GeBiTe3 (space group R-3), uniaxial strain ∥ [1-100]: +4.5% | DFT-LDA (remark: doubtful: the gap is so narrow that the bands may be crossed or inverted) | theoretical Eg (direct): 0.123 eV
RhNaS2 (space group R-3m) | BLYP | mh* (harmonic average over directions): 1.423 m_e
Ni2PtAg3Bi6 (space group R-3) | HSEsol | near-Fermi-level density of states (DOS, window half-width ≈ 0.4 eV): 0.299 states/eV per atom | ΔH_mix relative to PtAgBi2 (P-3m1) and NiAgBi2 (P-3m1): 1.244 meV atom⁻¹
Hf2CGe (space group R3m) | HSE06 hybrid DFT (remark: doubtful: it includes the strain energy of another functional's geometry) | enthalpy of formation: -0.86 eV per atom
HfZrB4 (space group Immm) | HSE06 hybrid DFT | atomic volume: 10.0 A^3/atom
AlHfC2 (space group P4/mmm), uniaxial [001] strain of +2.4%, laterally clamped | HISS | near-Fermi-level density of states (DOS, window half-width ≈ 0.2 eV): 0.500 states/eV per atom | mean carrier speed at the Fermi energy: 4.862 10⁵ m/s | E_strained − E_unstrained: 7.687 meV atom⁻¹ | uniaxial stress (+ tensile, − compressive): 8.187 GPa
WZrTa2C3 (space group R3m) | HSE06 hybrid DFT (remark: doubtful: it includes the strain energy of another functional's geometry) | enthalpy of formation: -0.58 eV per atom
cubic zinc telluride, [110]–[001] shear strain: +2.25% | OFR2 | E_strained − E_unstrained: 2.105 meV atom⁻¹ | shear stress component: 0.745 GPa
MgBaB2O5 (space group C2), (100) in-plane biaxial strain of +1% | r2SCAN meta-GGA | lowest ω_opt(Γ) (< 0 if imaginary): 106.1 cm^-1
Ti3Mo (space group Imma) | r²SCAN+D3(BJ)-ATM+SOC | atomic volume: 16.3 A^3/atom
Si2SnGe (space group Cc), uniaxial strain ∥ [001]: +1% | HSE06 hybrid DFT | theoretical E_gap: 0.97 eV
K3F2Br (space group Immm), +3% uniaxial strain along [100] | r2SCAN meta-GGA | theoretical Eg (direct): 5.305 eV
Au2Ta3 (space group I4/mmm) | HSE12 | theoretical E_gap: 0.00 eV
B4PAs2Sb (space group Pmm2), under biaxial strain of +1% in the (100) plane, other dimensions fixed | ωB97X | theoretical E_gap: 5.91 eV
InAsS (space group P2_1/m), uniaxial strain ∥ [100]: +0.8% | GGA-PBEsol | atomic volume: 21.4 A^3/atom
Cd4BeSSe4 (space group R3m) | HSE06 hybrid DFT | atomic volume: 25.8 A^3/atom